## TiGeO4 (P21/c), (001) surface, 7.4 Å film
optB88-vdW results
electron affinity χ: 4.93 eV

## IrPdSi2 (Pmn21, #31), (100) slab, t_film = 7.0 Å
PBEsol results
vacuum work function: 4.80 eV

## NaCu2 (Fd-3m, #227), La substitutional on Na, sublattice concentration 1/8
PBEsol+SOC results
remark: doubtful: it includes the strain energy of another functional's geometry
substitution energy: -0.91 eV

## indium metal (Fm-3m, #225), (110) slab, t_film = 6.8 Å
PBE results
vacuum work function: 3.94 eV
experiment: In (I4/mmm): work function 4.1 eV

## TiVSi4 (F222, #22)
LDA results
atomic volume: 12.8 Å3/atom

## ordered Ge0.5Si2.5N4 (Pm, #6), neutral Ge-on-Si antisite defect (site 4 of 5), vs. pure elements, 28 atoms/cell
PBE+D3(BJ) results
remark: doubtful: it includes the strain energy of another functional's geometry
formation energy E_f: 2.58 eV

## Pt2Ni (P-3m1, #164), (0001) slab, t_film = 19.4 Å
WC results
vacuum work function: 5.47 eV

## scandium diboride (Cmmm, #65)
PBEsol results
calculated density: 3.756 g cm⁻³
mean nearest-neighbour distance: 2.038 Å
average distance between Sc and its 12 nearest neighbours: 2.507 Å
experiment: ScB2 (AlB2 type, P6/mmm): density 3.67 g/cm³ (298 K)